Computed values

- IrRu3 (P3m1), (0001) biaxial strain, ε = -3.6%: r2SCAN meta-GGA atomic volume 13.0 Å³/atom